Simulation summary

At the TPSS level, InAl5SbAs5 [No. 6] (remark: doubtful: it includes the strain energy of another functional's geometry) shows an energy of mixing from InAl5Sb6 and InAl5As6 in the Pm structure of 21.25 meV/atom.
At the SevenNet-0 (machine-learned potential) level, a neutral oxygen vacancy (V_O) in Zr5Ge3O [No. 193] (36-atom supercell, elemental reference states) shows a formation energy of 4.97 eV.
At the GGA-PBEsol level, a neutral Ga vacancy in InGaNAs [Pmm2] (32-atom cell, from the pure elements) shows a formation energy of 1.24 eV.
According to WC, neutral hydrogen at an interstitial site (H_i) in ordered In0.75Al0.25Sb [No. 2] (32-atom host supercell) has a density of states within about 0.4 eV of the Fermi level of 0.537 states/eV per atom.
At the HISS level, Li2MgI4 [No. 65] shows a calculated widest gap near the Fermi level of 4.821 eV and a calculated gap between filled and empty levels of 4.821 eV.
At the HSE level, the (11-20) facet of Y4SnC2Bi [No. 187] (7.2 Å thick film) shows a work function of 2.44 eV.
According to TPSS, Ag2B2SSe3 [P1] has a calculated band gap of 1.81 eV.
According to GGA-PBEsol, ZnNbF6 [P312] has a formation energy of -2.66 eV/atom.
At the GGA-PBEsol level, Cs2BaCd2S4 [No. 12] shows a volume of 31.1 Å³/atom.
At the optB86b-vdW level, a two-dimensional structure of LiTlCl4 [No. 12] (3 monolayers) shows an electron affinity of 5.86 eV.
At the HSE level, Sc2Pt10SbAs [No. 139] (remark: doubtful: it includes the strain energy of another functional's geometry) shows a formation energy of -0.94 eV/atom.
According to vdW-DF, the (10-10) facet of IrNi [No. 166] (6.1 Å thick film) has a density of states within about 0.2 eV of the Fermi level of 1.720 states/eV per atom.
At the r²SCAN level, a neutral As vacancy in Zr4Sb2AsP [P-3m1] (32-atom cell) shows a density of states within about 0.4 eV of the Fermi level of 0.455 states/eV per atom.
According to DFT-LDA, CrRh2 [No. 63] has a volume of 12.5 Å³/atom.
According to r²SCAN, a substitutional molybdenum impurity at the zirconium site (Mo_Zr) in C15 ZrCr2 [No. 227] (substitution level 1/8) has a substitution energy of 0.28 eV.
According to optB88-vdW, the (001) facet of CaPdAs2 [No. 63] (6.9 Å thick film) has a density of states within about 0.2 eV of the Fermi level of 0.528 states/eV per atom.
At the r²SCAN level, a substitutional oxygen impurity at the fluorine site (O_F) in a sheet of titanium monofluoride (substitution level 1/18) shows a density of states within about 0.4 eV of the Fermi level of 0.191 states/eV per atom.
At the PET-OMAD-S (machine-learned potential) level, a neutral Cu interstitial in WP2 [C2/m] (36-atom cell, P-rich) shows a formation energy of 2.18 eV.
According to GGA-PBEsol, In6Se3S5 [R3m] has a density of states within about 0.4 eV of the Fermi level of 0.322 states/eV per atom.
At the HSE12s level, the (100) facet of Ni3CuAl2 [No. 65] (3.5 Å thick film) (remark: doubtful: the k-mesh, or the interpolation on it, may be too coarse) shows a work function of 4.46 eV.
According to OFR2, a neutral copper vacancy (V_Cu) in TiCo4Cu [No. 216] (24-atom host supercell) (remark: doubtful) has a density of states within about 0.4 eV of the Fermi level of 1.074 states/eV per atom, a spin polarisation near the Fermi level of -57.40 %, a net spin moment of the cell of 19.39 μB and a largest spin moment on one atom of 1.472 μB.
At the r²SCAN level, AuIn3 [Pmmn] shows a lattice constant a of 3.485 Å, a lattice constant b of 5.907 Å, a lattice constant c of 9.178 Å, a density of 9.515 g/cm³, a mean distance to the nearest neighbour of 2.864 Å and a shortest distance between two atoms of 2.826 Å.
At the r²SCAN level, the (110) facet of CaAuBi [No. 216] (4.8 Å thick film) shows a surface energy of 0.67 J/m2.
At the r²SCAN level, the (10-10) facet of Co2Ga2Ge [No. 164] (3.4 Å thick film) shows a density of states within about 0.2 eV of the Fermi level of 0.763 states/eV per atom.
At the vdW-DF2 level, the (100) surface of VAlO3 [P21/m] (9.8 Å film) (remark: not the ground state) shows an ionization energy of 4.93 eV.
At the EAM (force field) level, Fe2Mo [No. 194] shows a volume of 13.1 Å³/atom.
According to vdW-DF2, Ba substituting for Sr in SrCa2Zn2 [C2/m] (1 in 5) has a density of states within about 0.4 eV of the Fermi level of 0.875 states/eV per atom.
According to GGA-PBEsol, a substitutional cadmium impurity at the zinc site (Cd_Zn) (6-fold site) in YNiZn4 [No. 187] (substitution level 1/24) has a density of states within about 0.4 eV of the Fermi level of 0.532 states/eV per atom.
At the r²SCAN level, a neutral tantalum vacancy (V_Ta) (next to 2 As and 4 P) in Ta2Nb4As3P3 [No. 44] (48-atom host supercell) shows a density of states within about 0.4 eV of the Fermi level of 0.350 states/eV per atom.
At the GGA-PBEsol level, a substitutional indium impurity at the tin site (In_Sn) in CaIrSn [No. 157] (substitution level 1/9) shows a density of states within about 0.4 eV of the Fermi level of 0.505 states/eV per atom.
At the HSE level, a substitutional tin impurity at the arsenic site (Sn_As) (site 1 of 5) in Ga3Al4P2As5 [No. 160] (substitution level 1/15) (remark: doubtful: it includes the strain energy of another functional's geometry) shows a substitution energy of 2.10 eV.
At the HSE level, a substitutional magnesium impurity at the scandium site (Mg_Sc) (site 2 of 2) in Sc2PbZrO6 [No. 146] (substitution level 1/8) shows a calculated widest gap near the Fermi level of 4.193 eV and a calculated gap between filled and empty levels of 0.000 eV.